Simulation summary

Calculations on an In atom (neighbours O at 2.09, 2.16, 2.19, 2.23 and 2.32 Å; H at 1.87 Å; nearest metal In at 3.00 Å; 1.87 Å from the defect) at interstitial H (charge -1; as H on metal; nearest metals In at 1.9 Å, In at 1.9 Å, In at 2.5 Å, In at 3.1 Å and In at 3.4 Å) in amorphous In-Zn mixed oxide with a molar In-to-Zn ratio of 2:1 with HSE06 on r2SCAN geometries (remark: such values missed their lab check, which had only other elements; a learned potential made the glass; the structure isn't a minimum in HSE06; usually not the lowest form at this charge; includes a lasting rearrangement of the glass) yield a quadrupole coupling constant C_Q of ¹¹⁵In of -171 MHz and a quadrupole asymmetry parameter η of 0.76.

With HSE06 on r2SCAN geometries, we obtain for an In atom (bonded to 5 O; to 6 O without the defect; 2.51 Å from the defect) at an O vacancy holding two H (charge +2; as one H on metal and a hydroxyl; the missing O was bonded to 4 In; nearest metals In at 2.2 Å, In at 2.2 Å, In at 2.2 Å, In at 2.7 Å and In at 3.8 Å) in amorphous In-Ga mixed oxide with a molar In-to-Ga ratio of 3:1 (remark: such values missed their lab check, which had only other elements; a learned potential made the glass) a quadrupole coupling constant C_Q of ¹¹⁵In of 317 MHz.

With HSE06 on r2SCAN geometries, we obtain for an In atom (bonded to 5 O; 3.93 Å from the defect) at interstitial H (charge -1; as a hydroxyl; nearest metals Zn at 2.3 Å, Zn at 2.4 Å, Zn at 2.5 Å, Zn at 2.6 Å and In at 2.8 Å) in amorphous In-Ga-Zn-O (In:Ga:Zn = 2:1:3) (remark: such values missed their lab check, which had only other elements; a learned potential made the glass; metals trap two of the electrons, and in HSE06 such forms are almost never as stable as charge +1; includes a lasting rearrangement of the glass) a quadrupole coupling constant C_Q of ¹¹⁵In of 413 MHz.

With HSE06 on r2SCAN geometries, we obtain for an In atom (bonded to 6 O; 3.72 Å from the defect) at interstitial H (charge -1; as H on metal; nearest metals In at 1.7 Å, Zn at 2.2 Å, Ga at 3.0 Å, In at 3.1 Å and In at 3.5 Å) in amorphous In-Ga-Zn-O (In:Ga:Zn = 10:1:1) (remark: such values missed their lab check, which had only other elements; a learned potential made the glass; usually not the lowest form at this charge; includes a lasting rearrangement of the glass) a quadrupole coupling constant C_Q of ¹¹⁵In of 309 MHz.

With r2SCAN with semicore states, we obtain for an In atom (bonded to 6 O at 2.06 to 2.28 Å) in amorphous In-Ga mixed oxide with a molar In-to-Ga ratio of 1:2 (defect-free, quenched sample 5) (remark: such values missed their lab check, which had only other elements; a learned potential made the glass) a quadrupole coupling constant C_Q of ¹¹⁵In of -203 MHz.

Calculations on an In atom (bonded to 6 O at 2.08 to 2.61 Å) in amorphous In-Ga-Zn oxide (In:Ga:Zn = 4:1:1) (defect-free, quenched sample 7) with LAK on r2SCAN geometries (remark: such values missed their lab check, which had only other elements; a learned potential made the glass) yield a quadrupole coupling constant C_Q of ¹¹⁵In of 262 MHz.

Calculations on an In atom (bonded to 5 O; 2.82 Å from the defect) at interstitial H (charge -1; as a hydroxyl; nearest metals Ga at 2.4 Å, Ga at 2.7 Å, Ga at 2.7 Å, Zn at 2.7 Å and Zn at 2.7 Å) in amorphous In-Ga-Zn oxide (In:Ga:Zn = 1:3:2) with HSE06 on r2SCAN geometries (remark: such values missed their lab check, which had only other elements; a learned potential made the glass; metals trap two of the electrons, and in HSE06 such forms are almost never as stable as charge +1; includes a lasting rearrangement of the glass) yield a quadrupole coupling constant C_Q of ¹¹⁵In of -114 MHz.

With r2SCAN, we obtain for an In atom (bonded to 5 O; 2.71 Å from the defect) at interstitial H (charge +1; as a hydroxyl; nearest metals Zn at 2.4 Å, Zn at 2.4 Å, Zn at 2.5 Å, Zn at 2.7 Å and In at 2.7 Å) in amorphous In-Ga-Zn-O (In:Ga:Zn = 1:1:4) (remark: such values missed their lab check, which had only other elements; a learned potential made the glass) a quadrupole coupling constant C_Q of ¹¹⁵In of -249 MHz and a quadrupole asymmetry parameter η of 0.72.

Calculations on an In atom (bonded to 5 O and 1 H; to 6 O without the defect; 2.30 Å from the defect) at an O vacancy holding two H (charge +2; as one H on metal and a hydroxyl; the missing O was bonded to 2 In and 2 Ga; nearest metals Ga at 1.9 Å, In at 2.2 Å, In at 2.3 Å, Ga at 3.3 Å and Ga at 3.5 Å) in amorphous In-Ga mixed oxide with a molar In-to-Ga ratio of 2:1 with r2SCAN (remark: such values missed their lab check, which had only other elements; a learned potential made the glass) yield a quadrupole coupling constant C_Q of ¹¹⁵In of 365 MHz and a quadrupole asymmetry parameter η of 0.76.

Calculations on an In atom (bonded to 5 O; 3.27 Å from the defect) at an O vacancy holding two H (charge 0; as two H on metals; the missing O was bonded to 2 In and 2 Ga; nearest metals Ga at 2.2 Å, Ga at 2.2 Å, In at 2.3 Å, In at 2.8 Å and In at 3.4 Å) in amorphous In-Ga mixed oxide with a molar In-to-Ga ratio of 1:1 with LAK on r2SCAN geometries (remark: such values missed their lab check, which had only other elements; a learned potential made the glass) yield a quadrupole coupling constant C_Q of ¹¹⁵In of -81 MHz.

With r2SCAN with semicore states, we obtain for an In atom (bonded to 6 O at 2.15 to 2.27 Å) in amorphous In-Zn mixed oxide with a molar In-to-Zn ratio of 1:2 (defect-free, quenched sample 7) (remark: such values missed their lab check, which had only other elements; a learned potential made the glass) a quadrupole coupling constant C_Q of ¹¹⁵In of 102 MHz.

With HSE06 on r2SCAN geometries, we obtain for an In atom (bonded to 6 O; 3.80 Å from the defect) at interstitial H (charge -1; as H on metal; nearest metals Zn at 1.6 Å, In at 2.3 Å, In at 2.6 Å, Zn at 3.7 Å and Ga at 3.7 Å) in amorphous In-Ga-Zn oxide (In:Ga:Zn = 3:1:1) (remark: such values missed their lab check, which had only other elements; a learned potential made the glass; usually not the lowest form at this charge; includes a lasting rearrangement of the glass) a quadrupole coupling constant C_Q of ¹¹⁵In of -185 MHz.

Calculations on an In atom (bonded to 5 O; 3.68 Å from the defect) at an O vacancy holding one H (charge +1; as H on metal; the missing O was bonded to 1 In and 3 Zn; nearest metals Zn at 1.7 Å, Zn at 2.2 Å, In at 2.2 Å, Zn at 2.5 Å and Zn at 3.2 Å) in amorphous In-Zn mixed oxide with a molar In-to-Zn ratio of 1:3 with LAK on r2SCAN geometries (remark: such values missed their lab check, which had only other elements; a learned potential made the glass) yield a quadrupole coupling constant C_Q of ¹¹⁵In of 270 MHz.

Calculations on an In atom (bonded to 6 O; 3.88 Å from the defect) at interstitial H (charge -1; as a hydroxyl; nearest metals In at 2.6 Å, In at 2.7 Å, In at 2.8 Å, In at 2.8 Å and In at 2.9 Å) in amorphous In2O3 with LAK on r2SCAN geometries (remark: such values missed their lab check, which had only other elements; a learned potential made the glass; metals trap two of the electrons, and in HSE06 such forms are almost never as stable as charge +1; includes a lasting rearrangement of the glass) yield a quadrupole coupling constant C_Q of ¹¹⁵In of 100 MHz.

With HSE06 on r2SCAN geometries, we obtain for an In atom (with a share of the trapped electrons; neighbours O at 2.31, 2.39, 2.41 and 2.45 Å; nearest metal Ga at 3.32 Å; 2.78 Å from the defect) at interstitial H (charge -1; as a hydroxyl; nearest metals Zn at 2.4 Å, Ga at 2.6 Å, In at 2.7 Å, In at 2.8 Å and Ga at 3.0 Å) in amorphous In-Ga-Zn-O (In:Ga:Zn = 2:3:1) (remark: such values missed their lab check, which had only other elements; a learned potential made the glass; it may ionize in a larger cell; metals trap two of the electrons, and in HSE06 such forms are almost never as stable as charge +1) a quadrupole coupling constant C_Q of ¹¹⁵In of 147 MHz and a quadrupole asymmetry parameter η of 0.60.

With LAK on r2SCAN geometries, we obtain for an In atom (bonded to 4 O at 2.03 to 2.10 Å) in amorphous In-Zn oxide (In:Zn = 1:5) (defect-free, quenched sample 6) (remark: such values missed their lab check, which had only other elements; a learned potential made the glass) a quadrupole coupling constant C_Q of ¹¹⁵In of 248 MHz.